| Compound | Functional | Remark | Calculated Tauc gap [eV] |
|---|---|---|---|
| amorphous Ge21As13Te45Se21 | r2SCAN with HSE06's shift | a learned potential made the glass; this method failed a lab check: Tauc gap, between like materials | 0.815 |